Relaxed structures from a DFT study of the step WF4* → WF3* + F* (earlier: WF6 dissociates at its bond to F, then the fragment gives F to the face) on bare Mo(110)

They can include metastable forms, forms that only their symmetry keeps from distorting, and reference structures, such as a clean host or a free molecule. Many lattices were held, and may come from another functional. Learned potentials proposed many of the starting structures, and made any amorphous part.

A slab (6 F, 64 Mo and 1 W atoms), relaxed in r2SCAN+rVV10 with the first 32 atoms held:
71
Lattice="10.8912 0 0 -3.6304 10.2683 0 0 0 20" pbc="T T F"
Mo 0.908 1.284 4.75
Mo 3.63 1.284 4.75
Mo 6.353 1.284 4.75
Mo 9.076 1.284 4.75
Mo 0 3.851 4.75
Mo 2.723 3.851 4.75
Mo 5.446 3.851 4.75
Mo 8.168 3.851 4.75
Mo -0.908 6.418 4.75
Mo 1.815 6.418 4.75
Mo 4.538 6.418 4.75
Mo 7.261 6.418 4.75
Mo -1.815 8.985 4.75
Mo 0.908 8.985 4.75
Mo 3.63 8.985 4.75
Mo 6.353 8.985 4.75
Mo 0 0 6.973
Mo 2.723 0 6.973
Mo 5.446 0 6.973
Mo 8.168 0 6.973
Mo -0.908 2.567 6.973
Mo 1.815 2.567 6.973
Mo 4.538 2.567 6.973
Mo 7.261 2.567 6.973
Mo -1.815 5.134 6.973
Mo 0.908 5.134 6.973
Mo 3.63 5.134 6.973
Mo 6.353 5.134 6.973
Mo -2.723 7.701 6.973
Mo 0 7.701 6.973
Mo 2.723 7.701 6.973
Mo 5.446 7.701 6.973
Mo 0.895 1.294 9.223
Mo 3.611 1.269 9.209
Mo 6.341 1.298 9.206
Mo 9.054 1.296 9.2
Mo 2.729 3.849 9.218
Mo 5.436 3.842 9.189
Mo 0.004 3.856 9.194
Mo 8.163 3.855 9.192
Mo -0.894 6.41 9.185
Mo 1.832 6.404 9.207
Mo 4.532 6.42 9.202
Mo 7.283 6.463 9.165
Mo -1.823 9.002 9.244
Mo 0.918 8.973 9.185
Mo 3.627 8.985 9.195
Mo 6.337 8.989 9.227
Mo 8.115 0.064 11.31
Mo 4.492 2.521 11.341
Mo 9.913 2.582 11.305
Mo 0.92 5.097 11.313
Mo 6.328 5.129 11.291
Mo 9.062 5.154 11.321
Mo -2.649 7.618 11.327
Mo -0.03 7.721 11.328
Mo 2.761 7.701 11.309
Mo 5.415 7.74 11.348
Mo -0.829 10.191 11.323
Mo 1.809 10.243 11.322
Mo 10.783 0.074 11.414
Mo 1.733 2.596 11.35
Mo 3.616 5.154 11.44
Mo 7.271 2.575 11.473
F 1.554 0.821 12.802
F 7.009 8.547 12.8
F 4.444 2.515 13.494
W 5.602 4.129 13.479
F 7.015 2.804 13.747
F 3.884 5.034 13.721
F 6.474 5.388 14.529

A slab (6 F, 64 Mo and 1 W atoms), relaxed in rev-vdW-DF2 with the first 32 atoms held:
71
Lattice="10.8912 0 0 -3.6304 10.2683 0 0 0 20" pbc="T T F"
Mo 0.908 1.284 4.75
Mo 3.63 1.284 4.75
Mo 6.353 1.284 4.75
Mo 9.076 1.284 4.75
Mo 0 3.851 4.75
Mo 2.723 3.851 4.75
Mo 5.446 3.851 4.75
Mo 8.168 3.851 4.75
Mo -0.908 6.418 4.75
Mo 1.815 6.418 4.75
Mo 4.538 6.418 4.75
Mo 7.261 6.418 4.75
Mo -1.815 8.985 4.75
Mo 0.908 8.985 4.75
Mo 3.63 8.985 4.75
Mo 6.353 8.985 4.75
Mo 0 0 6.973
Mo 2.723 0 6.973
Mo 5.446 0 6.973
Mo 8.168 0 6.973
Mo -0.908 2.567 6.973
Mo 1.815 2.567 6.973
Mo 4.538 2.567 6.973
Mo 7.261 2.567 6.973
Mo -1.815 5.134 6.973
Mo 0.908 5.134 6.973
Mo 3.63 5.134 6.973
Mo 6.353 5.134 6.973
Mo -2.723 7.701 6.973
Mo 0 7.701 6.973
Mo 2.723 7.701 6.973
Mo 5.446 7.701 6.973
Mo 0.895 1.292 9.218
Mo 3.61 1.269 9.203
Mo 6.34 1.299 9.203
Mo 9.056 1.295 9.195
Mo 2.73 3.85 9.214
Mo 5.436 3.841 9.183
Mo 0.005 3.856 9.19
Mo 8.161 3.854 9.19
Mo -0.897 6.411 9.182
Mo 1.832 6.403 9.203
Mo 4.532 6.418 9.198
Mo 7.282 6.462 9.159
Mo -1.825 9.003 9.237
Mo 0.916 8.974 9.181
Mo 3.628 8.985 9.191
Mo 6.339 8.989 9.221
Mo 8.114 0.061 11.304
Mo 4.493 2.522 11.335
Mo 1.732 2.594 11.342
Mo 9.913 2.586 11.3
Mo 0.917 5.102 11.308
Mo 6.333 5.134 11.283
Mo 9.064 5.152 11.316
Mo -2.654 7.622 11.322
Mo -0.025 7.717 11.32
Mo 2.756 7.702 11.305
Mo 5.415 7.739 11.34
Mo -0.831 10.197 11.319
Mo 1.811 10.24 11.315
Mo 10.787 0.07 11.402
Mo 3.624 5.149 11.431
Mo 7.265 2.576 11.462
F 1.562 0.827 12.819
F 7.01 8.538 12.817
F 4.432 2.491 13.497
W 5.597 4.116 13.477
F 7.039 2.797 13.739
F 3.873 5.046 13.716
F 6.483 5.394 14.517

A slab (6 F, 64 Mo and 1 W atoms), relaxed in PBEsol with the first 32 atoms held:
71
Lattice="10.8912 0 0 -3.6304 10.2683 0 0 0 20" pbc="T T F"
Mo 0.908 1.284 4.75
Mo 3.63 1.284 4.75
Mo 6.353 1.284 4.75
Mo 9.076 1.284 4.75
Mo 0 3.851 4.75
Mo 2.723 3.851 4.75
Mo 5.446 3.851 4.75
Mo 8.168 3.851 4.75
Mo -0.908 6.418 4.75
Mo 1.815 6.418 4.75
Mo 4.538 6.418 4.75
Mo 7.261 6.418 4.75
Mo -1.815 8.985 4.75
Mo 0.908 8.985 4.75
Mo 3.63 8.985 4.75
Mo 6.353 8.985 4.75
Mo 0 0 6.973
Mo 2.723 0 6.973
Mo 5.446 0 6.973
Mo 8.168 0 6.973
Mo -0.908 2.567 6.973
Mo 1.815 2.567 6.973
Mo 4.538 2.567 6.973
Mo 7.261 2.567 6.973
Mo -1.815 5.134 6.973
Mo 0.908 5.134 6.973
Mo 3.63 5.134 6.973
Mo 6.353 5.134 6.973
Mo -2.723 7.701 6.973
Mo 0 7.701 6.973
Mo 2.723 7.701 6.973
Mo 5.446 7.701 6.973
Mo 7.284 6.465 9.134
Mo 0.893 1.294 9.191
Mo 3.609 1.267 9.179
Mo 6.339 1.3 9.179
Mo 9.054 1.296 9.173
Mo 2.73 3.849 9.19
Mo 5.435 3.84 9.155
Mo 0.004 3.857 9.166
Mo 8.162 3.855 9.166
Mo -0.896 6.411 9.158
Mo 1.834 6.402 9.183
Mo 4.532 6.419 9.175
Mo -1.825 9.004 9.211
Mo 0.916 8.973 9.158
Mo 3.628 8.985 9.167
Mo 6.337 8.99 9.194
Mo 9.909 2.587 11.249
Mo 6.336 5.133 11.228
Mo 8.112 0.063 11.252
Mo 10.791 0.068 11.343
Mo 4.495 2.52 11.284
Mo 1.729 2.592 11.286
Mo 0.918 5.1 11.254
Mo 9.065 5.152 11.262
Mo -2.66 7.627 11.265
Mo -0.026 7.718 11.262
Mo 2.757 7.702 11.252
Mo 5.414 7.742 11.285
Mo -0.835 10.202 11.264
Mo 1.812 10.237 11.261
Mo 7.26 2.58 11.413
Mo 3.632 5.143 11.384
F 1.553 0.825 12.739
F 7.008 8.546 12.736
F 4.435 2.489 13.425
W 5.591 4.102 13.399
F 3.879 5.03 13.641
F 7.024 2.791 13.662
F 6.46 5.352 14.465

A slab (6 F, 64 Mo and 1 W atoms), relaxed in r2SCAN+rVV10 with the first 32 atoms held:
71
Lattice="10.8912 0 0 -3.6304 10.2683 0 0 0 20" pbc="T T F"
Mo 0.908 1.284 4.75
Mo 3.63 1.284 4.75
Mo 6.353 1.284 4.75
Mo 9.076 1.284 4.75
Mo 0 3.851 4.75
Mo 2.723 3.851 4.75
Mo 5.446 3.851 4.75
Mo 8.168 3.851 4.75
Mo -0.908 6.418 4.75
Mo 1.815 6.418 4.75
Mo 4.538 6.418 4.75
Mo 7.261 6.418 4.75
Mo -1.815 8.985 4.75
Mo 0.908 8.985 4.75
Mo 3.63 8.985 4.75
Mo 6.353 8.985 4.75
Mo 0 0 6.973
Mo 2.723 0 6.973
Mo 5.446 0 6.973
Mo 8.168 0 6.973
Mo -0.908 2.567 6.973
Mo 1.815 2.567 6.973
Mo 4.538 2.567 6.973
Mo 7.261 2.567 6.973
Mo -1.815 5.134 6.973
Mo 0.908 5.134 6.973
Mo 3.63 5.134 6.973
Mo 6.353 5.134 6.973
Mo -2.723 7.701 6.973
Mo 0 7.701 6.973
Mo 2.723 7.701 6.973
Mo 5.446 7.701 6.973
Mo 3.605 1.249 9.161
Mo 0.893 1.303 9.248
Mo 6.341 1.288 9.196
Mo 9.046 1.305 9.204
Mo 2.72 3.848 9.21
Mo 5.446 3.849 9.186
Mo 0.003 3.853 9.222
Mo 8.162 3.859 9.195
Mo -0.895 6.414 9.18
Mo 1.827 6.41 9.207
Mo 4.539 6.426 9.198
Mo 7.276 6.46 9.174
Mo -1.83 9 9.241
Mo 0.919 8.973 9.184
Mo 3.623 8.983 9.199
Mo 6.336 8.994 9.223
Mo 8.134 0.053 11.311
Mo 4.502 2.537 11.312
Mo 0.858 5.144 11.331
Mo 6.354 5.168 11.316
Mo 9.014 5.202 11.331
Mo -2.645 7.638 11.33
Mo -0.022 7.683 11.324
Mo 2.749 7.706 11.31
Mo -0.832 10.219 11.315
Mo 1.786 10.255 11.329
Mo 10.748 0.056 11.41
Mo 1.847 2.546 11.368
Mo 9.883 2.614 11.357
Mo 3.657 5.142 11.414
Mo 5.393 7.769 11.354
Mo 7.273 2.578 11.488
F 1.47 0.759 12.785
F 0.558 3.423 12.821
F 7.01 8.545 12.808
W 5.38 3.856 13.314
F 7.004 2.753 13.623
F 3.77 4.988 13.581
F 5.305 3.776 15.208

A slab (6 F, 64 Mo and 1 W atoms), relaxed in rev-vdW-DF2 with the first 32 atoms held:
71
Lattice="10.8912 0 0 -3.6304 10.2683 0 0 0 20" pbc="T T F"
Mo 0.908 1.284 4.75
Mo 3.63 1.284 4.75
Mo 6.353 1.284 4.75
Mo 9.076 1.284 4.75
Mo 0 3.851 4.75
Mo 2.723 3.851 4.75
Mo 5.446 3.851 4.75
Mo 8.168 3.851 4.75
Mo -0.908 6.418 4.75
Mo 1.815 6.418 4.75
Mo 4.538 6.418 4.75
Mo 7.261 6.418 4.75
Mo -1.815 8.985 4.75
Mo 0.908 8.985 4.75
Mo 3.63 8.985 4.75
Mo 6.353 8.985 4.75
Mo 0 0 6.973
Mo 2.723 0 6.973
Mo 5.446 0 6.973
Mo 8.168 0 6.973
Mo -0.908 2.567 6.973
Mo 1.815 2.567 6.973
Mo 4.538 2.567 6.973
Mo 7.261 2.567 6.973
Mo -1.815 5.134 6.973
Mo 0.908 5.134 6.973
Mo 3.63 5.134 6.973
Mo 6.353 5.134 6.973
Mo -2.723 7.701 6.973
Mo 0 7.701 6.973
Mo 2.723 7.701 6.973
Mo 5.446 7.701 6.973
Mo 0.893 1.301 9.242
Mo 3.604 1.252 9.157
Mo 6.342 1.289 9.193
Mo 9.048 1.304 9.199
Mo 2.72 3.848 9.208
Mo 5.447 3.849 9.182
Mo 0.004 3.851 9.215
Mo 8.161 3.857 9.191
Mo -0.897 6.415 9.176
Mo 1.827 6.41 9.202
Mo 4.538 6.424 9.194
Mo 7.273 6.458 9.168
Mo -1.831 9 9.234
Mo 0.918 8.975 9.181
Mo 3.625 8.982 9.195
Mo 6.338 8.993 9.217
Mo 8.132 0.051 11.308
Mo 4.504 2.534 11.31
Mo 9.889 2.622 11.348
Mo 0.852 5.148 11.323
Mo 6.356 5.17 11.311
Mo 9.018 5.2 11.324
Mo -2.65 7.639 11.326
Mo -0.018 7.686 11.319
Mo 2.747 7.708 11.305
Mo 5.394 7.769 11.348
Mo -0.833 10.218 11.311
Mo 1.789 10.254 11.325
Mo 10.753 0.053 11.397
Mo 1.846 2.548 11.361
Mo 3.656 5.142 11.401
Mo 7.272 2.577 11.473
F 1.477 0.745 12.801
F 0.582 3.435 12.84
F 7.01 8.531 12.826
W 5.383 3.855 13.314
F 7.022 2.745 13.618
F 3.758 4.997 13.57
F 5.301 3.769 15.219

A slab (6 F, 64 Mo and 1 W atoms), relaxed in PBEsol with the first 32 atoms held:
71
Lattice="10.8912 0 0 -3.6304 10.2683 0 0 0 20" pbc="T T F"
Mo 0.908 1.284 4.75
Mo 3.63 1.284 4.75
Mo 6.353 1.284 4.75
Mo 9.076 1.284 4.75
Mo 0 3.851 4.75
Mo 2.723 3.851 4.75
Mo 5.446 3.851 4.75
Mo 8.168 3.851 4.75
Mo -0.908 6.418 4.75
Mo 1.815 6.418 4.75
Mo 4.538 6.418 4.75
Mo 7.261 6.418 4.75
Mo -1.815 8.985 4.75
Mo 0.908 8.985 4.75
Mo 3.63 8.985 4.75
Mo 6.353 8.985 4.75
Mo 0 0 6.973
Mo 2.723 0 6.973
Mo 5.446 0 6.973
Mo 8.168 0 6.973
Mo -0.908 2.567 6.973
Mo 1.815 2.567 6.973
Mo 4.538 2.567 6.973
Mo 7.261 2.567 6.973
Mo -1.815 5.134 6.973
Mo 0.908 5.134 6.973
Mo 3.63 5.134 6.973
Mo 6.353 5.134 6.973
Mo -2.723 7.701 6.973
Mo 0 7.701 6.973
Mo 2.723 7.701 6.973
Mo 5.446 7.701 6.973
Mo 3.603 1.249 9.133
Mo 7.274 6.46 9.144
Mo 0.892 1.302 9.215
Mo 6.341 1.288 9.169
Mo 9.047 1.305 9.177
Mo 2.72 3.848 9.185
Mo 5.446 3.848 9.154
Mo 0.003 3.852 9.191
Mo 8.161 3.858 9.166
Mo -0.897 6.415 9.151
Mo 1.829 6.409 9.181
Mo 4.539 6.424 9.17
Mo -1.832 9.001 9.208
Mo 0.918 8.975 9.158
Mo 3.624 8.982 9.172
Mo 6.337 8.994 9.191
Mo 10.757 0.046 11.341
Mo 8.132 0.053 11.256
Mo 1.841 2.547 11.307
Mo 4.505 2.531 11.256
Mo 9.888 2.625 11.294
Mo 0.845 5.146 11.271
Mo 6.363 5.169 11.255
Mo 9.02 5.201 11.272
Mo -2.654 7.639 11.272
Mo -0.02 7.685 11.263
Mo 2.75 7.71 11.252
Mo 5.397 7.773 11.293
Mo -0.839 10.223 11.257
Mo 1.789 10.253 11.271
Mo 7.27 2.578 11.422
Mo 3.666 5.139 11.356
F 1.473 0.747 12.723
F 7.009 8.533 12.749
F 0.581 3.427 12.761
W 5.39 3.853 13.238
F 7.017 2.749 13.546
F 3.781 4.993 13.502
F 5.306 3.763 15.131
